## Cl1 F3 Ge1 (Cmc21, no. 36), under 3 GPa
rVV10 results
theoretical E_g^dir: 3.623 eV

## HfTaS2Se2, sheet, +2.4% biaxial strain in its plane
DFT (r2SCAN) results
electron work function: 5.04 eV

## Cs3PbSb3 (Cm)
GAM results
electronic density of states near the Fermi level (within about 0.2 eV): 0.124 states/eV per atom

## Cr1 S4 Zn2 (I-42m, no. 121)
r2SCAN+rVV10 results
average volume per atom: 21.7 A^3/atom